Computed values

ωB97X-D3(BJ) predicts that the gas-phase ligand exchange NbCl5 + In(CH3)3 → Nb(CH3)Cl4 + In(CH3)2Cl has a r(Nb–C) for the bond formed in the first product of 2.14 Å, a Mayer bond order (MBO) of the newly formed Nb–C bond in the first product of 1.13, a Hirshfeld partial charge on the Nb atom of the first product of 0.75 e, a new In–Cl bond length in the second product of 2.36 Å, a Mayer bond index for the In-Cl bond formed in the second product of 0.92 and an In Hirshfeld charge (product 2) of 0.62 e.